First-principles data

- PbAgI3 in No. 63: DFT-PBEsol heat of formation -0.54 eV per atom
- Hg3GeO4 in No. 1: rev-vdW-DF2 heat of formation -0.83 eV per atom